First-principles data

| compound | space group | system | method | remark | result |
|---|---|---|---|---|---|
| WIr₈ (001) surface | I4/mmm, #139 | 3.8 Å film | HISS | doubtful | density of states within about 0.2 eV of the Fermi energy 1.110 states/eV per atom |
| La5Sn3O | P63/mcm | Bi substituting for Sn, 1 in 12 | PBEsol | - | lattice constant a 9.378 Å; cell length c 6.596 Å; average distance from the impurity site to the 13 nearest atoms 3.597 Å; lattice volume change on a per-atom basis 0.103 % |